Compound, Space group, System, Method, Remark, "Binding energy to the dislocation (positive if they attract, charge 0) [eV]"
SiC, "F-43m, #216", "Sn_Si substitutional defect at a 90° Shockley partial with C core, Burgers vector 1/6⟨112⟩, line along ⟨110⟩, glide plane (111), core structure: glide set, with the double-period reconstruction, one defect per 12.3 Å of line", dielectric-dependent r²SCAN hybrid on r²SCAN geometries, the same calculation in r2SCAN missed its lab check in Si, 1.03